compound; symmetry; case; functional; remark; specific surface energy [J/m²]; measured
AlGa3N4 (010) surface; Cm; 7.9 Å film; DFT-LDA; doubtful: it includes the strain energy of another functional's geometry; 2.27; -
Co2AgCu4 (100) surface; C2/m; 5.3 Å film; vdW-DF-C09; doubtful: it includes the strain energy of another functional's geometry; 2.54; -
Na2TaNbO6 (11-20) surface; R-3; 5.5 Å film; DFT (PBE); -; 0.69; -
Ca2N; R-3m; (11-20) surface, 7.1 Å film; r2SCAN meta-GGA; -; 0.88; -
TiNbInC (11-20) surface; P-6m2; 6.3 Å film; DFT (PBE); -; 2.14; -
FeCoB; Fmmm; (110) surface, 5.4 Å film; DFT (PBE); -; 2.59; -
fcc iridium (001) surface; Fm-3m; 3.8 Å film; SevenNet-l3i5 (machine-learned potential); -; 1.71; -
Na2ZnSnO4 (010) surface; C2/m; 7.9 Å film; revPBE+U; doubtful: it includes the strain energy of another functional's geometry; 1.06; -
SrCa3O4 (010) surface; C2/m; 8.6 Å film; MACE-MPA-0+D3(BJ) (machine-learned potential); -; 1.69; -
Ga4AsSb3 (010) surface; Cm; 6.4 Å film; DFT (PBEsol); -; 0.59; -
Ni6SiSe2; I4mm; (100) surface, 3.5 Å film; SevenNet-l3i5 (machine-learned potential); -; 1.10; -
Ga3Sb2P; Imm2; (010) surface, 6.2 Å film; r2SCAN meta-GGA; -; 0.63; -
rock-salt hafnium(III) nitride (001) surface; Fm-3m; 4.5 Å film; revPBE; doubtful: it includes the strain energy of another functional's geometry; 1.33; -
4H-gold (0001) surface; -; 16.8 Å film; EAM (force field); -; 0.78; Au (Fm-3m): mean surface energy = 1.39 J/m² (polycrystal)
hexagonal close-packed zinc metal (10-10) surface; -; 6.8 Å film; LDA (VWN); doubtful: it includes the strain energy of another functional's geometry; 0.97; Zn (P63/mmc): mean surface energy = 0.83 J/m² (solid-vapor, at the melting point)
In2Si2O7; C2/m; (110) surface, 10.4 Å film; PET-OMat-S (machine-learned potential); -; 0.79; -
Ga2NAs (11-20) surface; R3m; 7.2 Å film; PET-MAD-S 1.6 (machine-learned potential); -; 0.27; -
Ga2AlP3 (11-20) surface; P3m1; 3.9 Å film; DFT (PBEsol); -; 0.74; -
Cu; Fm-3m; (001) surface, 7.1 Å film; DFT (PBEsol); -; 1.79; Cu (Fm-3m): mean surface energy = 1.725 J/m² (crystal-vapor)
TiSi; Cmmm; (010) surface, 6.2 Å film; DFT (PBE); doubtful: it includes the strain energy of another functional's geometry; 1.08; -
Mn2SiGe (100) surface; P21; 13.8 Å film; DFT (PBE); -; 1.48; -
NiPdSi (110) surface; F-43m; 7.8 Å film; DFT (PBEsol); doubtful: it includes the strain energy of another functional's geometry; 1.58; -
CrB-type strontium monosilicide (001) surface; Cmcm; 10.1 Å film; DFT (PBE); -; 0.61; -
B2 TiZn (110) surface; Pm-3m; 13.2 Å film; SevenNet-l3i5 (machine-learned potential); -; 1.31; -
Y4AgHg2In (11-20) surface; R-3m; 7.8 Å film; PET-MAD-S 1.6 (machine-learned potential); -; 1.05; -
GaPb2Sn2 (100) surface; P2/c; 6.1 Å film; DFT (PBE); doubtful: it includes the strain energy of another functional's geometry; 0.30; -
MgTe (magnesium telluride); P63mc; (10-10)-oriented surface, 4.0 Å film; SevenNet-l3i5 (machine-learned potential); -; 0.22; -
C40 NbSi2; P6422; (0001) surface, 6.6 Å film; DFT (PBE); -; 2.26; -
pyrolusite (manganese(IV) oxide); -; (100)-oriented surface, 4.5 Å film; DFT (PBE); not the ground state; 0.80; -
CoAgAl2 (110) surface; P4/mmm; 4.0 Å film; DFT (PBEsol); -; 1.69; -
Sc2Se3 (scandium sesquiselenide); Pnma; (010)-oriented surface, 7.6 Å film; r2SCAN meta-GGA; doubtful: it includes the strain energy of another functional's geometry; 0.30; -
CaB6 (calcium boride); Pm-3m; (110)-oriented surface, 11.7 Å film; r2SCAN meta-GGA; -; 3.14; -